Simulation summary

Calculations on Li2BeSnSe4 (I-4) (at 1.5 GPa) with DFT-r2SCAN (remark: doubtful) yield an electron effective mass m* of 0.71 m_e.
Calculations on monoclinic P4SO6 (P21/c) (at 3 gigapascals) with PBEsol+D3(BJ) yield an electron effective mass m* of 1.20 m_e.
With HISS, we obtain for C12H16Cl4N2O6Pt (P-1) (at 2 GPa) an electron effective mass m* of 1.71 m_e.
Calculations on monoclinic TeAsI (P21/m) (ε_biax = -1.2% in the (100) plane) with DFT (LDA) yield an electron effective mass m* of 0.23 m_e.
Calculations on tetragonal BeZnSn2As4 (I-42m) with SCAN yield an electron effective mass m* of 0.12 m_e.
Calculations on orthorhombic Zn2AlNS2 (Cmc21) with DFT-PBEsol yield an electron effective mass m* of 0.21 m_e.
Calculations on Sc3YGaN5 (Imm2) with rSCAN (remark: doubtful) yield an electron effective mass m* of 0.30 m_e.
With vdW-DF3-opt2, we obtain for hexagonal InB2N3 (P63/m) an electron effective mass m* of 0.30 m_e.
With HSE06+D3, we obtain for orthorhombic C2Cl4N3P (Cmcm) (at 1.5 gigapascals) an electron effective mass m* of 3.05 m_e.
Calculations on orthorhombic WMo3S6Se2 (Imm2) (at 2 gigapascals) with rev-vdW-DF2 (remark: doubtful) yield an electron effective mass m* of 0.55 m_e.
With DFT-HSE06, we obtain for tetragonal CdZnGeSe4 (I-4) (ε_biax = -3% in the (001) plane) an electron effective mass m* of 0.17 m_e.
With HSE06+D3(BJ), we obtain for trigonal MgMn2O8 (P-3m1) an electron effective mass m* of 2.84 m_e.